DFT results

compound; space group; case; method; result
Zr2Mo2C3 (zirconium molybdenum carbide); R-3m, #166; -; HISS; electronic density of states near the Fermi level (within about 0.2 eV) 0.390 states/eV per atom
ZrNb9; P4/mmm; -; r2SCAN; electronic density of states near the Fermi level (within about 0.2 eV) 1.501 states/eV per atom
V3Zn intermetallic; Pm-3m, #221; constrained to the V3Ag lattice; LAK; "electronic density of states near the Fermi level (within about 0.2 eV) 0.752 states/eV per atom; average vF 3.339 10⁵ m/s; spin polarization near EF -13.54 %; maximum atom-resolved spin moment 0.605 μB"
LaLuP2 (lanthanum lutetium phosphide); P4/mmm, #123; -; SCAN; electronic density of states near the Fermi level (within about 0.2 eV) 0.059 states/eV per atom
Pt3Pd4 intermetallic; R3, #146; constrained to the Pt3Ni4 lattice; r2SCAN+rVV10; electronic density of states near the Fermi level (within about 0.2 eV) 1.438 states/eV per atom
LaIrZn intermetallic; P-62m, #189; -; r2SCAN; electronic density of states near the Fermi level (within about 0.2 eV) 0.453 states/eV per atom
TiO; P-62m; -1.5% biaxial strain in the (0001) plane; HSE03; electronic density of states near the Fermi level (within about 0.2 eV) 0.059 states/eV per atom
CaZn3In intermetallic; I4mm, #107; -2% (100) biaxial strain; r2SCAN; "electronic density of states near the Fermi level (within about 0.2 eV) 0.392 states/eV per atom; strain energy 4.596 meV atom⁻¹; average in-plane stress (tensile positive) -1.674 GPa"
CoPt2Cu3 intermetallic; Pmmm, #47; (001) in-plane biaxial strain of +1.5%, no out-of-plane cell relaxation; PBEsol; "electronic density of states near the Fermi level (within about 0.2 eV) 0.740 states/eV per atom; spin polarization near EF -48.94 %; maximum atom-resolved spin moment 1.899 μB; orbital magnetic moment μL of the most magnetic species 0.027 μB; strain energy 7.742 meV atom⁻¹; average in-plane stress (tensile positive) 6.599 GPa"
PtCoGeSi; Pm, #6; -; r2SCAN; electronic density of states near the Fermi level (within about 0.2 eV) 0.213 states/eV per atom
Ti2CoNiSi2 (titanium cobalt nickel silicide); R3m, #160; -; PBEsol+SOC; electronic density of states near the Fermi level (within about 0.2 eV) 0.681 states/eV per atom
CuPtO3 (copper platinum oxide); R-3, #148; -; PBEsol; electronic density of states near the Fermi level (within about 0.2 eV) 0.775 states/eV per atom